{"formula": "Sr₃Cu₂Sn₄", "sg": "C2/m, no. 12", "xc": "r²SCAN", "unscreened Drude plasma energy [eV]": 3.17, "minimum unscreened plasma energy over polarizations [eV]": 1.93, "energy of the lowest plasmon mode [eV]": 11.56, "α_s (opaque sample) [%]": 55, "T_lum (film thickness 10 nm) [%]": 32, "hyperbolic bandwidth [eV]": 0.08}
{"formula": "KBaIrH₆", "sg": "F-43m, no. 216", "xc": "r²SCAN", "energy above hull (E_hull) [meV per atom]": 0.0, "cohesive energy (E_coh) [eV atom⁻¹]": 3.32, "density ρ [g/cm^3]": 4.83, "formation energy with SOC [eV atom⁻¹]": -0.649}
{"formula": "In", "sg": "P4₁32, no. 213", "xc": "r²SCAN", "number of electrons in occupied 5s states per In atom": 1.3, "mean energy of the filled indium 5s states measured from the Fermi level [eV]": -4.53, "number of electrons in occupied 5p states per In atom": 1.7, "mean energy of the filled indium 5p states measured from the Fermi level [eV]": -3.58}
{"formula": "Y₄AgAu₂", "sg": "R-3m, no. 166", "xc": "r²SCAN", "average volume per atom [Å3/atom]": 25.7}
{"formula": "LiScTeSe", "sg": "P3m1, no. 156", "xc": "r2SCAN+rVV10", "average volume per atom [Å3/atom]": 25.2}
{"formula": "HoAgS₂", "sg": "P4₁2₁2, no. 92", "xc": "r²SCAN", "m_h* (ab plane) [m0]": 0.89, "c-axis hole effective mass [m0]": 6.0}
{"formula": "ErV2Al20", "sg": "Fd-3m", "xc": "r²SCAN", "g(E_F) [per eV per atom]": 0.34}
{"formula": "BiTiS₂", "sg": "R-3m, no. 166", "xc": "r²SCAN", "average volume per atom [Å3/atom]": 22.0}
{"formula": "Y₃Ni₆Al₂", "sg": "Im-3m, no. 229", "xc": "r²SCAN", "absorptive part of the interband relative permittivity at 0.5 eV": 94, "absorptive part of the interband relative permittivity at 0.75 eV": 60, "absorptive part of the interband relative permittivity at 1 eV": 33, "absorptive part of the interband relative permittivity at 1.25 eV": 24, "absorptive part of the interband relative permittivity at 1.5 eV": 26, "absorptive part of the interband relative permittivity at 2 eV": 25}
{"formula": "C₆H₁₀BaNiO₁₁", "sg": "Cc, no. 9", "xc": "r2SCAN+U+rVV10 shifted to the HSE06 gap", "direct-transition absorption onset at α = 1 × 10⁴ cm⁻¹ [eV]": 6.17, "theoretical absorption onset energy minus bandgap [eV]": 0.35, "direct-transition absorption onset at α = 10 × 10⁴ cm⁻¹ [eV]": 6.77, "linear absorption coefficient (direct transitions, 589 nm) [per μm]": 0.00, "theoretical maximum power conversion efficiency of a 0.5 μm thick solar cell from direct absorption [%]": 0.0}
{"formula": "CoSbS", "sg": "Pca2₁, no. 29", "xc": "r2SCAN shifted to the HSE06 gap", "static index of refraction (electronic only)": 4.13, "high-frequency dielectric constant": 17.0, "n(589 nm)": 5.53, "static electronic birefringence": 0.096, "Δn(589 nm)": 0.520, "direct-transition absorption onset at α = 1 × 10⁴ cm⁻¹ [eV]": 1.57}
{"formula": "K₄MnNp₃Te₈", "sg": "R-3m, no. 166", "xc": "r2SCAN+rVV10", "N_3d(E_F) of Mn in states/(eV·Mn atom)": 0.047, "N_6d(E_F) of Np in states/(eV·Np atom)": 0.054, "N_5f(E_F) of Np in states/(eV·Np atom)": 0.34, "N_5s(E_F) of Te in states/(eV·Te atom)": 0.002, "N_5p(E_F) of Te in states/(eV·Te atom)": 0.13}
{"formula": "TiFePd4", "sg": "Cmmm", "xc": "r²SCAN", "mean atoms-in-molecules (AIM) basin volume for Ti [Å^3]": 9.3, "mean atoms-in-molecules (AIM) basin volume for Fe [Å^3]": 11.6, "mean atoms-in-molecules (AIM) basin volume for Pd [Å^3]": 16.6}
{"formula": "Ag₂ZrSeS₂", "sg": "C2/m, no. 12", "xc": "r²SCAN", "energy above hull (E_hull) [meV per atom]": 78, "cohesive energy (E_coh) [eV atom⁻¹]": 4.20, "density ρ [g/cm^3]": 5.43}
{"formula": "MgZn₂Ga", "sg": "P4/mmm, no. 123", "xc": "r²SCAN", "heat of formation [eV atom⁻¹]": -0.04}
{"formula": "ZrRu3B", "sg": "Pm-3m", "case": "99Ru Mössbauer spectrum", "xc": "r²SCAN", "chemical isomer shift of Ru relative to ruthenium metal [mm/s]": -0.17, "Ru quadrupole interaction eQV_zz [mm/s]": -0.73, "electric field gradient V_zz at Ru [×10²¹ V/m²]": -9.37, "quadrupole asymmetry parameter for ruthenium": 0.00}
{"formula": "MgRhPd₆", "sg": "P4/mmm, no. 123", "xc": "r²SCAN", "absorptive part of the interband relative permittivity at 0.5 eV": 82, "absorptive part of the interband relative permittivity at 0.75 eV": 66, "absorptive part of the interband relative permittivity at 1 eV": 59, "absorptive part of the interband relative permittivity at 1.25 eV": 45, "absorptive part of the interband relative permittivity at 1.5 eV": 32, "absorptive part of the interband relative permittivity at 2 eV": 22}
{"formula": "La₃Pt₂Sn₄", "sg": "C2/m, no. 12", "xc": "r²SCAN", "reflectance at a wavelength of 450 nm [%]": 44, "reflectance at a wavelength of 550 nm [%]": 43, "reflectance at a wavelength of 633 nm [%]": 46, "reflectance at a wavelength of 650 nm [%]": 46}
{"formula": "Pd₅Se", "sg": "Cmmm, no. 65", "xc": "r²SCAN", "shear modulus [GPa]": 24.4, "E [GPa]": 69.6, "ν": 0.43, "density ρ [g/cm^3]": 11, "bulk modulus B [GPa]": 162, "universal anisotropy index A^U": 7.5}
{"formula": "BaMg₂N₂", "sg": "P-3m1, no. 164", "xc": "HSE", "theoretical bandgap energy [eV]": 1.94}
{"formula": "pavonite (AgBi₃S₅)", "xc": "r²SCAN", "hole effective mass along b [m0]": 0.50, "m_h* normal to the bc plane [m0]": 0.72, "c-axis hole effective mass [m0]": 3.0}
{"formula": "LaAu₂Zn₃", "sg": "P6/mmm, no. 191", "xc": "r²SCAN", "elastic constant C11 [GPa]": 145, "elastic constant C12 [GPa]": 72.0, "elastic constant C13 [GPa]": 74.9, "elastic constant C33 [GPa]": 164, "elastic constant C44 [GPa]": 36.4}
{"formula": "Bi₄I", "sg": "C2/m, no. 12", "xc": "r2SCAN+rVV10", "N_6s(E_F) of Bi in states/(eV·Bi atom)": 0.031, "N_6p(E_F) of Bi in states/(eV·Bi atom)": 0.27, "N_5p(E_F) of I in states/(eV·I atom)": 0.16}
{"formula": "LaInSb₂", "sg": "P4/mmm, no. 123", "xc": "r2SCAN+rVV10", "number of electrons in occupied 5p states per In atom": 1.7, "number of electrons in occupied 5s states per Sb atom": 1.6, "mean energy of the filled antimony 5s states measured from the Fermi level [eV]": -9.18, "number of electrons in occupied 5p states per Sb atom": 3.2, "mean energy of the filled antimony 5p states measured from the Fermi level [eV]": -2.76}